DFT results

tetragonal LaCoP [I41md], +1.6% biaxial strain in the (001) plane | PET-OMat-S (machine-learned potential) | minimum optical phonon frequency ω_min at the Γ point (imaginary modes negative) 80.46 cm^-1
stannite CuZn2InS4 [I-42m], +0.8% uniaxial strain along [110] | r2SCAN | atomic volume 20.4 A^3/atom
orthorhombic MgZn2SeTe2 [Imm2], +6.75% shear strain between [100] and [010] | MN15 | calculated direct band gap 3.414 eV
cubic MgScIrSi [F-43m] | LDA | ΔEf -0.64 eV per atom
Cd5SSe4 [I4/mmm] | SCAN | D(E) averaged from about 0.2 eV below to about 0.2 eV above EF 0.174 states/eV per atom
monoclinic Pt3CdAg [P2/m] | optB88-vdW | ΔEf -0.14 eV per atom
cubic La3SnO [Pm-3m], -1.6% biaxial strain in the (001) plane | HSE06 | atomic volume 25.3 A^3/atom
tetragonal CoNi8 [I4/mmm] | r2SCAN | atomic volume 10.5 A^3/atom
zinc-blende cadmium selenide [F-43m], -3% uniaxial strain along [110] | bond-order (force field) | minimum optical phonon frequency ω_min at the Γ point (imaginary modes negative) 228.9 cm^-1
hexagonal Hf4GeC2S [P-6m2] | rev-vdW-DF2 | atomic volume 15.3 A^3/atom
scheelite-type calcium molybdate, +1.5% uniaxial strain along [110] | PET-OMAD-S (machine-learned potential) | strain energy 0.789 meV atom⁻¹ | uniaxial tensile stress (negative in compression) 1.326 GPa
orthorhombic TiW2MoSi8 [Cmmm] | PBEsol (remark: without LO-TO splitting) | ω_max(Γ) 420 cm^-1
tetragonal BeZnS2 [I-42d] | SevenNet-l3i5 (machine-learned potential) | ΔEf -0.93 eV per atom
In3Ga2AlSb6 [P-4m2] | HSE06 | calculated direct band gap 0.628 eV
trigonal Li6PN [P-3m1], 2 + 2 superlattice | LDA | mh* (harmonic average over directions) 0.603 m0
hcp Pb [P63/mmc], started as C2/m | PBEsol | D(E) averaged from about 0.2 eV below to about 0.2 eV above EF 0.535 states/eV per atom | average vF 11.93 10⁵ m/s | G_Hill 13.48 GPa | Hill-averaged Young's modulus 37.01 GPa | ν_VRH 0.372 | longitudinal sound speed in the polycrystalline material 2.392 km/s [lab value: Pb (Fm-3m): shear modulus 5.59 GPa (cast), Poisson's ratio 0.441 (291 K), longitudinal speed of sound 1.96 km/s (298 K); Pb (fcc, Fm-3m): Young's modulus 16 GPa (298 K)]